The reaction HfCp(NMe2)3 → Hf(C5H5)(NMe2)2* + NMe2* (HfCp(NMe2)3 = (cyclopentadienyl)tris(dimethylamido)hafnium) at a full inhibitor layer of butanoic acid (bound by nPrCOOH → C4H7O2* + ½ H2; 6.3 per nm²), less one molecule per cell, on clean (0001) surface of ruthenium (surface cell area 1.57 nm², p = 10 Pa) was studied in transition-state theory on r2SCAN+rVV10 (remark: not checked against measurements; from a constrained structure, not a true saddle; with estimated vibrations), where its log₁₀ of the Arrhenius prefactor for the surface reaction starting from the adsorbed state, in s⁻¹, at 250 °C equals 8.4 and its log10 k_fwd (k_fwd in s⁻¹, adsorbed reactant) at 250 °C equals -46.5.
Within transition-state theory on r2SCAN+rVV10, the reaction O-H* + Hf(NEtMe)4 → O-Hf(NEtMe)3* + HNEtMe (Hf(NEtMe)4 = tetrakis(ethylmethylamido)hafnium) at a full inhibitor layer of butylphosphonic acid (bound by BuPO3H2 + OH* → PC4H10O3* + H2O; 3.4 per nm²), less one molecule per cell, on amorphous SiO2 with 4.1×10¹⁴ OH/cm² (surface cell area 1.45 nm², p = 10 Pa) (remark: not checked against measurements; an unconfirmed saddle; one patch of a glass that a learned potential made; the slab has a lower form; with estimated vibrations) is found to have a log₁₀ of the Arrhenius prefactor for the surface reaction starting from the adsorbed state, in s⁻¹, at 250 °C of 13.1 and a log10 k_fwd (k_fwd in s⁻¹, adsorbed reactant) at 250 °C of 4.8.
The reaction Hf(NMe2)4 → Hf(NMe2)3* + NMe2* (Hf(NMe2)4 = tetrakis(dimethylamido)hafnium) at a full inhibitor layer of methanethiol (bound by MeSH → CH3S* + ½ H2; 8.1 per nm²), less one molecule per cell, on clean (110) surface of tungsten (surface cell area 1.48 nm², p = 10 Pa) was studied in transition-state theory on r2SCAN+rVV10 (remark: not checked against measurements; a higher saddle may lie on the way; an unconfirmed saddle; the inhibitors move aside, over an unknown barrier; the reference layer relaxed to a lower form; with estimated vibrations), where its log₁₀ of the Arrhenius prefactor for the surface reaction starting from the adsorbed state, in s⁻¹, at 250 °C equals 8.2 and its log10 k_fwd (k_fwd in s⁻¹, adsorbed reactant) at 250 °C equals -24.0.
The reaction N-[C3H7Cl2Si]* + HfCp(NMe2)3 → N-Hf(C5H5)(NMe2)2* + [C3H7Cl2Si]NMe2 (HfCp(NMe2)3 = (cyclopentadienyl)tris(dimethylamido)hafnium) at a full inhibitor layer of trichloro(propyl)silane (bound by Si(nPr)Cl3 + H* → SiC3H7Cl2* + HCl; 2.6 per nm²) on amorphous Si3N4 with 4.3 NH2 and 4.3 NH per 100 Å² of surface (surface cell area 1.16 nm², p = 10 Pa) was studied in transition-state theory on r2SCAN+rVV10 (remark: not checked against measurements; from a constrained structure, not a true saddle; its edge-sharing tetrahedra may be unusually reactive; one patch of a glass that a learned potential made; the slab has a lower form; with estimated vibrations), where its log₁₀ of the Arrhenius prefactor for the surface reaction starting from the adsorbed state, in s⁻¹, at 250 °C equals 11.0 and its log10 k_fwd (k_fwd in s⁻¹, adsorbed reactant) at 250 °C equals -58.5.